Simulation summary

[DFT (r2SCAN)] orthorhombic BaMg2F6 (space group No. 62), (301) surface plane (remark: perhaps lowered by a distortion): surface energy = 0.62 J/m2
[hybrid DFT (HSE06)] tetragonal TaNbO4 (space group No. 109): calculated least direct gap = 1.25 eV, calculated band gap with spin-orbit coupling = 0.80 eV, density = 7.96 g/cm³, energy above competing phases = 99 meV/atom
[DFT (r2SCAN)] SrAu2O4 (space group I41/a): magnetic moment = 0.00 μB/atom
[DFT (r2SCAN)] rhombohedral Th2IrBr2 (space group No. 166): contrast of the reflectance between polarisations at 633 nm = 16 points
[r2SCAN+DMFT at 600 K with no U on the anions] trigonal CdMn2Cl6 (space group No. 162): photon energy at which an insulator's absorption reaches 5 per μm by DMFT = 5.5 eV, solar absorptance of an insulator's 200 nm film by DMFT = 0.00 %, absorption coefficient at 633 nm by DMFT = 0.0 per μm, reflectance at 633 nm by DMFT = 9 %, gap of the paramagnet in DMFT's optics = 3.6 eV
[optB86b-vdW] 1T-HfSe2 (space group P-3m1): density = 7.49 g/cm³, energy above competing phases = -164 meV/atom [experimental value: density = 7.46 g/cm³]
[r2SCAN+U] LiMgFeO3 (space group Imm2): calculated least direct gap = 2.03 eV
[DFT (r2SCAN)] rhombohedral CaHf(BO3)2 (space group No. 148): lattice thermal conductivity in its best direction at 300 K by the Boltzmann equation in r2SCAN = 7.77 W/(m K)
[DFT (r2SCAN)] orthorhombic Y2Ge5 (space group No. 59), (110) surface plane: work function = 3.76 eV
[DFT (r2SCAN)] Nb4InC2As (space group P-6m2): magnetic moment = 0.00 μB/atom
[Boltzmann equation in the hybrid HSE06] Ac2MnO5 (space group Pnma), temperature: 300 (remark: without scattering by spins): mean lattice thermal conductivity at 300 K by the Boltzmann equation in HSE06 = 1.53 W/(m K), lattice thermal conductivity in its worst direction at 300 K by the Boltzmann equation in HSE06 = 1.02 W/(m K), ratio of the best direction's lattice thermal conductivity to the worst's at 300 K by the Boltzmann equation in HSE06 = 2.17
[rev-vdW-DF2] monoclinic HgNO3 (mercurous nitrate) (space group No. 4): formation energy = -0.38 eV/atom